PW91 run on C54 TiGe2, (100) face, 5.1 Å thick (remark: doubtful: it includes the strain energy of another functional's geometry) finished: E_surf = 0.9 J m⁻²